Computed values

the D022 NbAl₃(101) surface [I4/mmm, no. 139] was studied in r2SCAN+rVV10, where its work function φ equals 4.48 eV. Within r2SCAN, the CaMgAl₃(110) surface [I4̄m2, no. 119] is found to have a work function φ of 3.91 eV. The (023) surface of Ti4SiN2 [Cmcm] was studied in r2SCAN, where its work function φ equals 3.56 eV. The (110) surface of Ni3As2 [P-4m2] (no spin) was studied in r2SCAN, where its work function φ equals 4.80 eV. The (01-18) surface of Fe4CoAl2 [R-3m] was studied in r2SCAN, where its work function φ equals 4.14 eV. Within r2SCAN+rVV10, the Pd₂Se₃(100) surface [Pbcn, no. 60] is found to have a work function φ of 5.27 eV. Within r2SCAN+rVV10, the Nb₃Te₂(001) surface [I4/mmm, no. 139] is found to have a work function φ of 3.90 eV. The (100) surface of Ti2Ni [Fd-3m] was studied in r2SCAN, where its work function φ equals 3.67 eV. Within r2SCAN, the Tb₂PtAl₆Si₄(101̄7) surface [R3̄m, no. 166] is found to have a work function φ of 3.82 eV. the Sc₆CP₂(011) surface [P2₁/c, no. 14] was studied in PBEsol, where its work function φ equals 3.60 eV. Within r2SCAN, the (101) surface of Fe2Ir [I4/mmm] is found to have a work function φ of 4.19 eV. the Lu₃CO₂(101̄) surface [C2/c, no. 15] was studied in r2SCAN, where its work function φ equals 2.56 eV. Within r2SCAN, the Sc₄ZrO(401̄) surface [C2/c, no. 15] is found to have a work function φ of 3.17 eV. Within r2SCAN+rVV10, the La₂InGe₂(110) surface [P4/mbm, no. 127] is found to have a work function φ of 3.29 eV. Within r2SCAN, the Ga₁₁Se₁₆(111) surface [P4̄m2, no. 115] is found to have a work function φ of 5.06 eV. the SmNi₂As₂(101) surface [P4/nmm, no. 129] (without spin polarization) was studied in r2SCAN, where its work function φ equals 3.27 eV. the ZrOsSi(001) surface [Pnma, no. 62] was studied in r2SCAN, where its work function φ equals 3.15 eV. The (001) surface of BaZn [Pnma] was studied in r2SCAN, where its work function φ equals 2.57 eV. Within r2SCAN+rVV10, the Y₃NiSn₂(013) surface [Pnma, no. 62] is found to have a work function φ of 3.82 eV. the Hf₂O(101) surface [Pnnm, no. 58] was studied in r2SCAN, where its work function φ equals 3.47 eV. Within r2SCAN, the (010) surface of SmCuIn2 [Cmcm] is found to have a work function φ of 4.24 eV. Within r2SCAN, the YAlC(150) surface [Cmcm, no. 63] is found to have a work function φ of 3.47 eV. Within r2SCAN+rVV10, the (310) surface of Th4AlGe [I422] is found to have a work function φ of 3.40 eV. Within r2SCAN, the Sc₃CdN(210) surface [Pm3̄m, no. 221] is found to have a work function φ of 3.00 eV. The (150) surface of Ti3N2 [Immm] was studied in r2SCAN, where its work function φ equals 3.11 eV. the BaMg₁₀Ag₂(110) surface [Fmmm, no. 69] was studied in r2SCAN, where its work function φ equals 3.35 eV. the Zr₃SnC(011) surface [Cmcm, no. 63] was studied in r2SCAN, where its work function φ equals 3.60 eV. The (010) surface of LaNiIn4 [Cmcm] (no spin) was studied in r2SCAN+rVV10, where its work function φ equals 4.11 eV. the Zr₆Co₂N(104̄) surface [P2₁/c, no. 14] (without spin polarization) was studied in r2SCAN, where its work function φ equals 3.98 eV. the Zr₄GeC₃(101̄0) surface [P6₃/mmc, no. 194] was studied in r2SCAN, where its work function φ equals 3.54 eV. Within r2SCAN, the Hf₆CN₂(112̄1) surface [P3̄1m, no. 162] is found to have a work function φ of 4.11 eV. the YAl₂Ge₂(101̄3) surface [P3̄m1, no. 164] was studied in r2SCAN, where its work function φ equals 4.11 eV.